DFT results

With B3LYP-D4/C-PCM, we obtain for the second transition state for Al–As bond cleavage in AlCl2(H2O)-AsH2 (AlAs cluster model) by HCl in aqueous solution (3 further explicit waters, etchant at 1 mol/L, its parts already together, a path on which the metal first binds the new group; at this point: Al-Cl forms) a d(Al–As) for the bond to the leaving group of 2.623 Å, an imaginary-mode frequency νi (magnitude) of 71 cm-1, a forming Al–Cl bond distance of 3.113 Å and an angle between the incoming and leaving groups at the reaction center of 78 degrees.